{"compound": "a single Pt adatom at a B step (with a triangular microfacet) of Cu(111)", "method": "r²SCAN+rVV10", "remark": "the adatom is metastable, as it's lower once it enters or rearranges the surface", "d(Cu)_min at the bottom of the step [Å]": 2.46, "Bader atomic charge at the step foot [e]": -0.57, "absolute value of the Hirshfeld magnetic moment at the step's foot [Bohr magnetons]": 0.00}